formula & symmetry & functional & remark & formation enthalpy [eV/atom] \\
\hline
CdPb3Cu2O6 & P4mm & MACE-MPA-0 (machine-learned potential) & doubtful: it includes the strain energy of another functional's geometry & -0.9 \\
In2Ga3Sb5 & R3m & r2SCAN & - & -0.2 \\
B2MoTa & R-3m, rhombohedral & vdW-DF-cx & doubtful: it includes the strain energy of another functional's geometry & -0.5 \\
KS3SeTeY3 & P-6, hexagonal & SevenNet-0 (machine-learned potential) & - & -1.4 \\
Cl2CuLi & Pmn2_1, orthorhombic & PBEsol & - & -1.1 \\
C16 RhZr2 & - & BLYP & - & -0.6 \\
MgS3Se3Zn5 & P3m1, trigonal & PBE & - & -0.8 \\
AsBa8Bi2P & Amm2, orthorhombic & AM05 & - & -0.9 \\